Simulation summary

PBE+D3(BJ) predicts that TiReS4 (P-6m2) has a density of states N(E) averaged over approximately EF ± 0.2 eV of 0.626 states/eV per atom, a spin polarization near EF of 35.98 % and a max. atomic spin moment ms of 0.347 Bohr magnetons.